DFT results

At the r²SCAN-L level, CdHg₃S₂Se₂ [No. 166] (using the Pb₃CdS₂Se₂ cell parameters) shows an electronic density of states near the Fermi level (within about 0.2 eV) of 0.567 states/eV per atom. According to DFT-PBEsol, SnKCs₂OF₅ [No. 107] (-2.4% strain applied along the [110] axis) has an elastic strain energy of 2.507 meV/atom and a longitudinal stress in uniaxial tension (+) or compression (−) of -1.733 GPa. According to DFT-HSE06, AgPd₄Mo [No. 47] ((010) biaxial strain, ε = +2.4%) has a theoretical band gap Eg of 0.00 eV. According to SevenNet-l3i5+D3(BJ) (machine-learned potential), C6Cl4O2 [P21/c] (at 4.5 GPa) has a min. optical phonon freq. at Γ (imag. as negative) of 42.61 cm^-1. At the rVV10 level, GeS₂ [No. 137] (P = 1 GPa) shows an average electron effective mass of 0.18 m₀. According to DFT-HSE06, CuSbAs2 [I-42d] (-1.5% biaxial strain in the (001) plane) has an electronic density of states near the Fermi level (within about 0.2 eV) of 0.024 states/eV per atom. According to PET-OMat-S (machine-learned potential), Zn₃STe₂ [No. 1] has a B0 of 51 GPa. According to PBEsol+DMFT, FePdSrAs₂ [No. 22] (+1.6% strain applied along the [001] axis) has a maximum long-time d-shell magnetic moment in the paramagnetic phase of 1.936 μB and an instantaneous d-shell moment (maximum over sites) of 2.393 μB.